First-principles data

According to r2SCAN, the barium titanium oxide Ba₂TiO₄ (C2/m, No. 12) (temperature: 300) has a r2SCAN-BTE phonon thermal conductivity at room temperature, maximised over all directions of 1.59 W/m·K, a r2SCAN-BTE orientationally averaged lattice thermal conductivity at room temperature in the isotopically pure limit of 1.37 W/m·K, a four-phonon contribution to the total scattering rate of heat-carrying phonons at room temperature (BTE, r2SCAN) of 24 %, a phonon MFP at 50% of cumulative κ_L at room temperature from the Boltzmann transport equation with r2SCAN of 4.4 nm, a lattice thermal conductivity along the a axis at room temperature from the Boltzmann transport equation with r2SCAN of 1.23 W/m·K and a phonon thermal conductivity along b at room temperature from r²SCAN Boltzmann transport calculations of 1.28 W/m·K.